{"compound": "SiCl adsorbed on Rh(211)", "method": "rev-vdW-DF2", "nearest surface Rh distance from adsorbate Si [Å]": 2.37, "d_Si–Cl of the adsorbed species [Å]": 2.08}